DFT results

According to DFT-r2SCAN, a (11-20)-oriented rhombohedral IrCo2NiGa4 surface (#166) (6.2 Å slab) has a work function of 4.84 eV.
At the DFT-r2SCAN level, a (001)-oriented NaCl-type NpS surface (8.1 Å slab) shows a work function of 2.37 eV.
According to DFT-r2SCAN, a (0001)-oriented rhombohedral Ca4Zn2Al surface (#166) (8.4 Å slab) has a work function of 2.51 eV.
At the BEEF-vdW level, the (11-20) surface of CoNi (P-6m2) (4.9 Å film) shows a work function of 4.64 eV.